First-principles data

Al3Pt2 (P-3m1), freestanding 0.85 nm (01-12) film, 12-layer slab at 300 K, current in the [2-1-10] direction | DFT-r2SCAN (remark: not checked against measurements) | ballistic-limit G/W: 5.85 G₀/nm | G_ballistic/A: 0.537 ×10¹⁵ S/m² | (G_bal/A)/(G_bal/A)_bulk: 1.11 | fraction of bulk conductivity at the same constant scattering time: 0.709